Q: What does PBEsol on HSE06 geometries give for the Cl-Ga pair (Cl(O)–Ga(Zr)) in monoclinic zirconium dioxide in #14 (charge -1, spin 1/2, on the O site with 3 Zr at a mean 2.09 Å, about C1 symmetry, nucleus: Zr with 7 O at 2.05 to 2.30 Å, 3.29 Å from the atom with the most spin) (remark: not checked against measurements; this charge is never the stable one)?
A: The ⁹¹Zr quadrupole coupling constant C_Q is -20.7 MHz.